Within ωB97M-V//ωB97X-D3(BJ), the gas-phase dissociation CoCp(CO)(NH3)⁺ → Co(CO)(NH3)⁺ + Cp (remark: not checked against measurements) is found to have a dissociation energy at 0 K of 2.80 eV.
Within HSE06 + Boltzmann transport with a constant mean free path, NiTiAs (Pnma) (r2SCAN-relaxed structure, b < a < c) (remark: the same calculation in r2SCAN missed its lab check; a component's sign depends on the scattering that is assumed) is found to have an ordinary Hall coefficient for B ∥ a and ω_cτ ≪ 1 at 295 K (R_H < 0 for electrons) of 1.63 ×10⁻¹⁰ m³/C, a weak-field ordinary Hall coefficient at 295 K with the magnetic field along the b axis of 3.60 ×10⁻¹⁰ m³/C, a low-field ordinary Hall coeff. (295 K, B ∥ c, n-type negative) of 5.28 ×10⁻¹⁰ m³/C and an ordinary Hall coefficient R_0 in the weak-field limit at 295 K, averaged over directions (negative for electron-like carriers) of 3.50 ×10⁻¹⁰ m³/C.
Within ωB97M-V//ωB97X-D3(BJ), gaseous Mg(vinyl)Cl (name: chloro(vinyl)magnesium) is found to have a Mg 3s character of the added electron's orbital in the geometry-optimised anion of 54 %, a C 2p character of the added electron's orbital in the geometry-optimised anion of 7 %, a C 2s character of the added electron's orbital in the geometry-optimised anion of 4 %, a Cl 3p character of the added electron's orbital in the geometry-optimised anion of 4 %, an excess-electron orbital weight outside the occupied free-atom shells (relaxed anion) of 29 % and a root-mean-square (RMS) radius of the orbital occupied by the extra electron in the geometry-optimized anion of 2.5 Å.
Within LAK on r2SCAN geometries, an H atom (neighbours In at 1.81 Å (which has 4 O), In at 2.06 Å (5 O); nearest O at 2.66 and 2.74 Å) at interstitial H (charge -1; as H on metal; nearest metals In at 1.8 Å, In at 2.1 Å, Zn at 2.9 Å, In at 3.4 Å and In at 3.5 Å) in amorphous InGaZnO4 with a low mass density of 5.53 g cm⁻³ (remark: such values missed their lab check, which had only other elements; a learned potential made the glass; usually not the lowest form at this charge) is found to have a quadrupolar coupling C_Q(²H) of 0.064 MHz and a quadrupole asymmetry parameter η of 0.25.